Computed values

crystal & case & functional & remark & result \\
\hline
La18.18Si18.18O63.64 glass & Al_i center, mean of the individual site values & HSE06 & this method failed its lab check; a learned potential made the glass & transition level above valence band (+3/+2) 4.38 eV; transition level below conduction band (+3/+2) 1.45 eV; transition level above valence band (+2/+1) 3.71 eV; transition level below conduction band (+2/+1) 2.12 eV; transition level above valence band (+3/+1) 4.05 eV; transition level below conduction band (+3/+1) 1.79 eV \\
amorphous Si23Te77 & - & r2SCAN+rVV10 & a learned potential made the glass & harmonic heat capacity (500 K) 0.233 J/(g K); harmonic heat capacity (600 K) 0.234 J/(g K) \\
Sb56Te44 glass & - & r2SCAN with HSE06's shift & a learned potential made the glass & refractive index at 1550 nm 5.724 \\
Si35N33H21C11 glass (2.658 g/cm3) & - & r2SCAN+rVV10 & a learned potential made the glass & pressure -1.6 GPa \\